{"compound": "Fe₃NiIr₂", "space_group": "Cmmm, no. 65", "method": "DFT-r2SCAN", "resistivity times mean free path along worst axis [×10⁻¹⁶ Ω m²]": 20.2}
{"compound": "NbV₂Se₆", "space_group": "C2/m, no. 12", "method": "r2SCAN+rVV10", "resistivity times mean free path along worst axis [×10⁻¹⁶ Ω m²]": 501, "spin polarisation of current [%]": -51}
{"compound": "HfNiP", "space_group": "P6₃/mmc, no. 194", "method": "DFT-r2SCAN", "resistivity times mean free path along worst axis [×10⁻¹⁶ Ω m²]": 14.3}
{"compound": "Cu₂ZnMnTe₄", "space_group": "I4̄2m, no. 121", "method": "r2SCAN+rVV10", "resistivity times mean free path along worst axis [×10⁻¹⁶ Ω m²]": 31.3, "spin polarisation of current [%]": 91}
{"compound": "La2PdZn4Si3", "space_group": "P-4m2", "method": "DFT-r2SCAN", "resistivity times mean free path along worst axis [×10⁻¹⁶ Ω m²]": 44.7}
{"compound": "Sc₃Al", "space_group": "P6₃/mmc, no. 194", "method": "DFT-r2SCAN", "resistivity times mean free path along worst axis [×10⁻¹⁶ Ω m²]": 20.6, "spin polarisation of current [%]": 23}
{"compound": "Fe₂Ni₅Si", "space_group": "Pbam, no. 55", "method": "DFT-r2SCAN", "resistivity times mean free path along worst axis [×10⁻¹⁶ Ω m²]": 14.5, "spin polarisation of current [%]": 78}
{"compound": "Ta₄Rh₃", "space_group": "P6/mmm, no. 191", "method": "DFT-r2SCAN", "resistivity times mean free path along worst axis [×10⁻¹⁶ Ω m²]": 15.2}